Simulation summary

Within DD-r2SCAN, a titanium interstitial defect in monoclinic hafnium(IV) oxide in P2₁/c (lowest formation energy configuration for each q) (remark: not checked against measurements) is found to have a transition level above valence band (+4/+3) of 2.49 eV, a pressure coefficient of the transition level's height above the valence band (+4/+3) of -26 meV/GPa and a pressure coefficient of the transition level's depth below the conduction band (+4/+3) of 33 meV/GPa.